Simulation summary

β-silicon nitride, N monovacancy, charge 0, spin 1/2, on the N site with 3 Si at a mean 1.73 Å, about Cs symmetry, nucleus: N with 3 Si at 1.73 to 1.74 Å, 1.74 Å from the atom with the most spin, mean of 2 alike; HSE06; ¹⁴N isotropic hyperfine coupling constant 17.8 MHz; dipolar hyperfine coupling T of ¹⁴N (A∥ = A_iso + 2T) 2.27 MHz; ¹⁴N nuclear quadrupole coupling constant -2.28 MHz; asymmetry parameter η 0.13; net unpaired spin inside the atomic Voronoi polyhedron 0.046 electrons; spin-up minus spin-down s occupation in the atom's PAW sphere 0.006 electrons
wurtzite GaN (space group P63mc), vacancy of N, charge +2, spin 1/2, about C3v symmetry, nucleus: N with 4 Ga at 1.88 to 2.00 Å, 3.3 Å from the atom with the most spin, mean of 3 alike; DD-PBE0 on HSE06 geometries (remark: this charge is never the stable one); ¹⁴N isotropic hyperfine coupling constant 3.06 MHz; dipolar hyperfine coupling T of ¹⁴N (A∥ = A_iso + 2T) 1.12 MHz; ¹⁴N nuclear quadrupole coupling constant 0.63 MHz; net unpaired spin inside the atomic Voronoi polyhedron 0.021 electrons